Simulation summary

Task: estimate the r2SCAN result for BAs (F-43m) with Cd on 6.25% of the B sites (2.3×10²¹ cm⁻³) (periodic array of neutral dopants, at the undoped r2SCAN lattice, no spin-orbit coupling) (remark: not checked against measurements).
Answer: E$_{VBM}$ − E$_F$ (pristine host, rigid bands, equal hole concentration) 0.596 eV and D(E$_F$) for rigid bands of the pure host at matched hole density 6.4e+21 per eV per cm³